First-principles data

Crystal; Space group; System; expt.; Theory; Remark; Result
SnSi2Ge3; Cmc21; -; -; GFN1-xTB (tight binding); -; volume 24 Å³ per atom
sodium beryllium arsenide NaBeAs; P6_3/mmc; (11-20)-oriented surface, film thickness 3.8 Å; -; DFT (PBEsol); -; surface energy 0.8 J/m²
ordered ScAl0.5Ga0.5O3; R3; -; -; DFT (PBEsol); doubtful; electron effective mass 0.70 electron masses
ordered Ge0.25Si0.75(110); Pmma; slab thickness 4.1 Å, H-passivated; -; DFT (PBEsol); -; calculated band gap 2.6 eV
Fe; Fm-3m; -; Fe (Im-3m): plasma energy = 4.1 eV; DFT (PBEsol); doubtful; "density of states within about 0.4 eV of the Fermi level 1.643 states/eV per atom; Drude plasma energy (mean over directions) 8.527 eV; resistivity times mean free path, ρλ (mean over directions) 3.062 10⁻¹⁶ Ω m²"
molybdenum sulfide MoS2; -; freestanding sheet; -; DFT-LDA; -; ionization energy 6.2 eV
Ag-Al compound AgAl; R-3m; -; -; PET-OMat-S (machine-learned potential); -; formation energy -0.1 eV per atom
ordered AlAs0.75P0.25; P-43m; substitutional tin on the aluminum site, on 1 of 16 sublattice sites; -; DFT (PBE); -; substitution energy 1.9 eV